First-principles data

| Compound | Case | Functional | Remark | Slab ε$_{LUMO}$ referenced to the vacuum level (after the step, any evolved gas removed) [eV] |
|---|---|---|---|---|
| (101) face of α-cristobalite (SiO$_{2}$) bearing 4.9 single silanols (≡Si–OH) per square nanometre | reaction O-SiH2(NHtBu)* + H2O2 → O-SiH(NHtBu)(OH)* + H2O (oxidant's insertion; following O-H* + SiH2(NHtBu)2 → O-SiH2(NHtBu)* + tBuNH2; the grafted Si is bonded to one O of the surface), 1.63 nm² cell | HSE06-D3(BJ)//r2SCAN+rVV10 | - | -1.04 |
| otherwise H-covered 4H-SiC(11-20) | reaction SiH2Cl* + H* → SiH2* + HCl(g) (elimination from an adsorbed fragment; the group's Cl leaves with the other site's H) at two bonded surface atoms (Si-SiH2Cl and C-H), 1.07 nm² cell | r2SCAN+rVV10 | its k-points omit Γ, so the gap may be too wide; the reference surface relaxed to a lower form | -1.92 |
| hydroxylated α-Al$_{2}$O$_{3}$(0001) (15.3 bridging OH nm⁻²) | reaction O-AlMe(OiPr)* + N2O → O-Al(OMe)(OiPr)* + N2 (oxidant's insertion; following O-H* + AlMe2(OiPr) → O-AlMe(OiPr)* + CH4; the grafted Al is bonded to one O and one OH of the surface), 1.37 nm² cell | HSE06-D3(BJ)//r2SCAN+rVV10 | - | -0.97 |
| monoclinic HfO$_{2}$(001) bearing 7.6 bridging OH per nm² (hydroxylated) | reaction O-H* + O-Ta(NtBu)(NEt2)2* → (O)2Ta(NtBu)(NEt2)* + HNEt2 (later ligand exchange; following O-H* + Ta(NtBu)(NEt2)3 → O-Ta(NtBu)(NEt2)2* + HNEt2; the grafted Ta is bonded to two O and one OH of the surface), 1.06 nm² cell | HSE06-D3(BJ)//r2SCAN+rVV10 | - | -1.79 |